First-principles data

Calculations on TiCuZnCd in Pmmm (on the lattice of TiCuZnAl) with MS-B86bl yield a mean density of states in a window of roughly ±0.2 eV centred on EF of 1.005 states/eV per atom and a Fermi velocity averaged over the Fermi surface of 3.293 10⁵ m/s.
With r²SCAN, we obtain for Cd2AgCuBa2S5 in Cm a formation energy per atom of -1.25 eV/atom.
With GGA-PBEsol, we obtain for Al3In3NP5 in P3m1 (P = 4.5 GPa) (remark: without LO-TO splitting) a maximum zone-center phonon frequency (no LO-TO splitting) of 536 cm^-1.
With GGA-PBEsol, we obtain for Ti2W5 in R-3m (remark: without LO-TO splitting) a maximum zone-center phonon frequency (no LO-TO splitting) of 282 cm^-1.
With HSE, we obtain for WTaGe2Si2 in Cmmm a mean density of states in a window of roughly ±0.2 eV centred on EF of 0.194 states/eV per atom.
With r²SCAN, we obtain for Mg2Cd2SeTe3 in Amm2 a computed electronic band gap of 1.71 eV.
With GGA-PBEsol, we obtain for Pb3Ge3S2Se2Te2 in Cm (lattice parameters set to Sn3Ge3S2Se2Te2 values) a mean NN distance of 2.713 Å and an average of the 6 shortest interatomic distances from the Pb site of 2.990 Å.
With WC, we obtain for ZnCuAuTa in F-43m (lattice parameters set to HfAuCuZn values) a mean density of states in a window of roughly ±0.2 eV centred on EF of 0.473 states/eV per atom and a Fermi velocity averaged over the Fermi surface of 4.478 10⁵ m/s.
With PBEsol+D3(BJ), we obtain for Bi2Cu2O2SSe in P4mm (+1.2% [001] uniaxial strain) a strain energy of 0.450 meV/atom and a uniaxial stress (+ tensile, − compressive) of 0.855 GPa.
With PET-MAD-S 1.6 (machine-learned potential), we obtain for ordered In0.5Ga0.5BSb2 in Amm2 (remark: without LO-TO splitting) a maximum zone-center phonon frequency (no LO-TO splitting) of 524 cm^-1.
Calculations on CuMg2N2 in C2/m with SevenNet-l3i5 (machine-learned potential) (remark: without LO-TO splitting) yield a maximum zone-center phonon frequency (no LO-TO splitting) of 651 cm^-1.
Calculations on PtSnS in Pca21 with r²SCAN yield a computed electronic band gap of 0.75 eV.
Calculations on ordered Cd0.25Zn0.75S0.5Te0.5 in R3m with vdW-DF3-opt1 yield a computed electronic band gap of 0.00 eV.
With GGA-PBEsol, we obtain for wolframite-type MgWO4 in P2/c (+2% biaxial strain in the (001) plane, other dimensions held) a strain energy of 8.069 meV/atom and an average in-plane stress (tensile positive) of 5.565 GPa.
Calculations on KNaIn2Si2 in P4mm with PET-MAD-S 1.6 (machine-learned potential) yield a cell volume per atom of 26.9 A^3/atom.
With HSE, we obtain for BiScS3 in R3c (ε = +1.6% along [1-100], all other strain components zero) a computed direct band gap of 2.514 eV, a strain energy of 1.566 meV/atom and a uniaxial stress (+ tensile, − compressive) of 1.351 GPa.
Calculations on ordered PtI0.5Br1.5 in P1 ((001) in-plane biaxial strain of -3%, no out-of-plane cell relaxation) with GGA-PBEsol (remark: doubtful) yield a total (electronic + ionic) dielectric constant of 11.4.
With LDA, we obtain for LaInTe2 in Amm2 a formation energy per atom of -1.14 eV/atom.
Calculations on Zn5Zr in P2/m with r²SCAN yield a unit cell dimension a of 4.033 Å, a b lattice parameter of 4.125 Å, a c lattice constant of 5.985 Å, a volumetric mass density of 7.402 g/cm³, a mean NN distance of 2.664 Å and an average distance from Zr to its 12 nearest neighbors of 2.851 Å.
Calculations on Ti3O4 in I4/mmm with WC yield a computed electronic band gap of 0.00 eV.
With TASK, we obtain for SrAl2C2 in P-3m1 a hole eff. mass (directional harmonic avg.) of 0.468 m_e.
With mBJ, we obtain for ordered CdSnAs0.5P1.5 in C2 a me* of 0.09 m_e.
With LDA, we obtain for ZnAuPd in I4mm a mean density of states in a window of roughly ±0.2 eV centred on EF of 0.314 states/eV per atom and a Fermi velocity averaged over the Fermi surface of 8.348 10⁵ m/s.
Calculations on cubic calcium fluoride with GGA-PBEsol (remark: doubtful: two programs disagree under PBEsol) yield an average lattice thermal conductivity of the isotopically pure crystal at 300 K of 9.582 W/(m·K).